Simulation summary

crystal; case; theory; remark; result
a-Al2O3 slab with 7.2 surface OH per nm²; "MoCl5 adsorbed on a full inhibitor layer of octylphosphonic acid (bound by OctPO3H2 → OctPO3H2*; 4.5 per nm²), less one molecule per cell,, 1.11 nm² cell"; transition-state theory on r2SCAN+rVV10; "not checked against measurements; one patch of a glass that a learned potential made; the reference layer relaxed to a lower form; the slab has a lower form; with estimated vibrations"; "molecular desorption activation energy from the local Arrhenius slope at 400 °C 0.92 eV; log10(ν_des / s⁻¹) for desorption of the intact molecule at 400 °C 16.5; log10(k_des/s⁻¹) for molecular desorption at 250 °C 7.7; log10(k_des/s⁻¹) for molecular desorption at 400 °C 9.7; log10(k_des/s⁻¹) for molecular desorption at 550 °C 10.9"
clean TiN (100) facet; "MoCl5 adsorbed on a full inhibitor layer of phenylphosphonic acid (bound by PhPO3H2 → PC6H6O3* + ½ H2; 4.5 per nm²), less one molecule per cell,, 1.78 nm² cell"; transition-state theory on rev-vdW-DF2//r2SCAN+rVV10; "not checked against measurements; each molecule is taken to wait as the bound ion; the adsorbed precursor is ionized, so this holds only at about one per cell; with estimated vibrations"; "molecular desorption activation energy from the local Arrhenius slope at 400 °C 1.51 eV; log10(k_des/s⁻¹) for molecular desorption at 250 °C 2.3; log10(k_des/s⁻¹) for molecular desorption at 400 °C 5.5; log10(k_des/s⁻¹) for molecular desorption at 550 °C 7.6"